crystal  theory  remark  result
I4/mcm FeSn₂(100) grown on P6₃mc ZnO(101̄0)  r2SCAN+rVV10  this method failed a lab check: work of separation  work per unit area to separate the interface into two free surfaces 1.74 J m-2
Fm3̄m Xe(100) grown on R3̄m SrCN₂(011̄2)  r2SCAN+rVV10  -  work per unit area to separate the interface into two free surfaces 0.158 J m-2; closest atomic contact across the interface 3.57 Å; interface dipole -0.120 eV
R3̄c TeO₃(101̄1) grown on R3̄c Ga₂O₃(101̄1), lattice match 3  r2SCAN+rVV10  -  work per unit area to separate the interface into two free surfaces 2.70 J m-2; closest atomic contact across the interface 1.84 Å; interface dipole 1.20 eV
Pm3̄m LaZn(110) grown on Pm3̄m LaCd(110)  r2SCAN+rVV10  -  work per unit area to separate the interface into two free surfaces 1.92 J m-2; closest atomic contact across the interface 3.18 Å; contact potential V_c -0.175 eV